Simulation summary

calcium thioaluminate [Pnma, orthorhombic] by DFT-r2SCAN → B0 62 GPa
C14H11CdClN4S [P-1] by r²SCAN+rVV10 → B0 14 GPa
Hf2TiZn [P4/mmm] by DFT-r2SCAN → B0 112 GPa
MnGa2Al6 intermetallic [P-62m, hexagonal] by DFT-r2SCAN → B0 86 GPa
half-Heusler TiCoSb [F-43m] by DFT-r2SCAN → B0 154 GPa
Ti3InC2 MAX phase by DFT-r2SCAN → B0 161 GPa
cerium ruthenium silicide (CeRu3Si2) [P6/mmm, hexagonal] by DFT-r2SCAN → B0 183 GPa
CuZn2MnSe4 [I-42m] by DFT-r2SCAN → B0 63 GPa
VO(HPO4)·2H2O [P21/c, monoclinic] by r²SCAN+U+rVV10 → B0 39 GPa
LaRhPt4 intermetallic [Cmmm, orthorhombic] by DFT-r2SCAN → B0 194 GPa
niobium manganese arsenide (NbMnAs) [P-62m, hexagonal] by DFT-r2SCAN → B0 150 GPa
VPt6Zn intermetallic [P4/mmm, tetragonal] by DFT-r2SCAN → B0 246 GPa
NdPd3S4 [Pm-3n] by DFT-r2SCAN → B0 112 GPa
gold tantalum sulfide (AuTa2S6) [C2/m, monoclinic] by r²SCAN+rVV10 → B0 48 GPa
Zn4(C2O4)(PO4)2·2H2O [P21/c] by r²SCAN+rVV10 → B0 64 GPa
titanium ruthenium sulfide (Ti4RuS8) [C2/m, monoclinic] by DFT-r2SCAN → B0 85 GPa